compound & symmetry & case & method & remark & formation energy [eV per atom] \\
\hline
Nb2NiAl3 & P63/mmc & - & PBEsol & - & -0.52 \\
orthorhombic Hf$_3$NbCN$_3$ & Amm2, No. 38 & - & PBEsol & doubtful: two programs disagree under PBEsol & -1.54 \\
tetragonal BaAgAl$_3$ & I4mm, No. 107 & - & PET-OMat-S (machine-learned potential) & - & -0.25 \\
orthorhombic Lu$_2$Co$_3$NiSi$_4$ & Ibam, No. 72 & Ibam order with 25% unlike pairs & r²SCAN & - & -0.78 \\
tetragonal Cu$_2$CdSnTe$_4$ & I$\bar{4}$2m, No. 121 & - & MACE-MPA-0 (machine-learned potential) & - & -0.25 \\
trigonal Ba$_3$MgRh$_2$O$_8$ & P$\bar{3}$m1, No. 164 & - & MS-PBEl & doubtful: it includes the strain energy of another functional's geometry & -1.65 \\
tetragonal HgSnSTe & P4/mmm, No. 123 & - & PET-MAD-S 1.6 (machine-learned potential) & - & -0.14 \\
cubic ScHfIrCo & F$\bar{4}$3m, No. 216 & - & MS-PBEl & doubtful: it includes the strain energy of another functional's geometry & -0.78 \\
monoclinic Fe$_2$CoMn$_3$ & P2/m, No. 10 & - & r²SCAN & not the ground state; doubtful & 0.53 \\
Ba2BiTaO6 & Amm2 & - & PBEsol & - & -2.53 \\
hexagonal Hf$_2$V$_3$N$_5$ & P$\bar{6}$m2, No. 187 & - & SevenNet-l3i5 (machine-learned potential) & - & -1.13 \\
monoclinic BaCuMnTe$_3$ & P2$_1$/m, No. 11 & - & SevenNet-0 (machine-learned potential) & - & -0.70 \\